Computed values

DFT (PBEsol) predicts that C2SiTa2Zr (P-3m1) has a formation energy per atom of -0.62 eV atom⁻¹.